Computed values

Ti4GaSnN2 in P-6m2; SCAN+rVV10 (remark: doubtful: it includes the strain energy of another functional's geometry); enthalpy of formation -1.3 eV/atom
CsPdI<sub>3</sub> in C2/m, monoclinic; hybrid DFT (HSE06); enthalpy of formation -1.0 eV/atom
In3Ga2Sb5 in Cm; r2SCAN+D3(BJ)-ATM (remark: doubtful: it includes the strain energy of another functional's geometry); enthalpy of formation -0.2 eV/atom
Cu<sub>3</sub>RhAl<sub>4</sub> in Cmmm, orthorhombic; DFT (r2SCAN); enthalpy of formation -0.5 eV/atom
ZrVSe<sub>4</sub> in C2/m, monoclinic; r2SCAN-L (remark: doubtful: it includes the strain energy of another functional's geometry); enthalpy of formation -1.1 eV/atom
V<sub>2</sub>Mn in I4/mmm, tetragonal; RPA@r2SCAN; enthalpy of formation -0.2 eV/atom
VCr<sub>3</sub> in Immm, orthorhombic; DFT (r2SCAN); enthalpy of formation 0.1 eV/atom
ZrCuAuZn in F-43m, cubic; AM05; enthalpy of formation -0.4 eV/atom
NbNi<sub>2</sub> in Immm, orthorhombic; AM05; enthalpy of formation -0.3 eV/atom
B3PAsSb in P3m1; DFT-PBEsol; enthalpy of formation 0.1 eV/atom
Pt<sub>7</sub>Ag in Fm-3m, cubic; hybrid DFT (HSE06) (remark: doubtful: it includes the strain energy of another functional's geometry); enthalpy of formation 0.0 eV/atom
MnPtNi<sub>4</sub> in Cmmm, orthorhombic; AM05 (remark: doubtful: it includes the strain energy of another functional's geometry); enthalpy of formation -0.1 eV/atom
CdTa<sub>3</sub>B<sub>8</sub> in P6/mmm, hexagonal; SevenNet-0 (machine-learned potential); enthalpy of formation -0.5 eV/atom
TaRh<sub>2</sub>Al in Fm-3m, cubic; WC; enthalpy of formation -0.7 eV/atom
MgYPdRh in F-43m, cubic; DFT-PBEsol; enthalpy of formation -0.7 eV/atom
Cs<sub>2</sub>K<sub>2</sub>Cu<sub>3</sub>Ag in Pmm2, orthorhombic; DFT-PBEsol; enthalpy of formation 0.3 eV/atom
SrTa<sub>2</sub>O<sub>6</sub> in P4/mmm, tetragonal; DFT (LDA); enthalpy of formation -3.3 eV/atom
ordered Au<sub>4</sub>Sn<sub>0.5</sub>Si<sub>0.5</sub> in P-42m, tetragonal; vdW-DF3-opt1; enthalpy of formation 0.1 eV/atom
BaMoO<sub>4</sub> in I4<sub>1</sub>/amd, tetragonal; DFT-PBEsol; enthalpy of formation -2.6 eV/atom; vs experiment: BaMoO4 (I41/a): formation enthalpy = -1507.5 kJ/mol (298 K)
K<sub>2</sub>Pd<sub>3</sub>Te<sub>4</sub> in Fmmm, orthorhombic; DFT-PBEsol; enthalpy of formation -0.6 eV/atom
BeB<sub>2</sub>C<sub>2</sub> in Pnnm, orthorhombic; r2SCAN+rVV10 (remark: doubtful: it includes the strain energy of another functional's geometry); enthalpy of formation 0.0 eV/atom
IrB<sub>2</sub> in P6<sub>3</sub>/mmc, hexagonal; RPA@r2SCAN; enthalpy of formation 0.0 eV/atom
ordered Cs<sub>0.2</sub>K<sub>0.8</sub>Cl in Immm, orthorhombic; r2SCAN+D4; enthalpy of formation -2.3 eV/atom
LaInC in P4/nmm, tetragonal; DFT-PBEsol; enthalpy of formation 0.4 eV/atom
Sc<sub>3</sub>VO<sub>4</sub>Cl<sub>4</sub> in Fmm2, orthorhombic; DFT (LDA) (remark: doubtful: it includes the strain energy of another functional's geometry); enthalpy of formation -3.0 eV/atom
Ta3Nb2 in R-3m; DFT-PBEsol; enthalpy of formation 0.0 eV/atom
Cu2ZnSnSe4 in I-42m; DFT (LDA); enthalpy of formation -0.4 eV/atom; vs experiment: Cu2ZnSnSe4 (I-4): formation enthalpy = -391.91 kJ/mol (298 K, calorimetry from elements)
CaYCu<sub>2</sub>Ge<sub>2</sub> in P-3m1, trigonal; DFT-PBEsol; enthalpy of formation -0.6 eV/atom
ScZr<sub>2</sub>Al<sub>6</sub> in P6/mmm, hexagonal; optB88-vdW (remark: doubtful: it includes the strain energy of another functional's geometry); enthalpy of formation -0.5 eV/atom
Zr3CuAu5Al3 in Imm2; N12; enthalpy of formation -0.5 eV/atom
LaAlF<sub>6</sub> in Fm-3m, cubic; rSCAN (remark: doubtful: it includes the strain energy of another functional's geometry); enthalpy of formation -4.1 eV/atom
Li5PSe in P4/mmm; SCAN; enthalpy of formation -1.0 eV/atom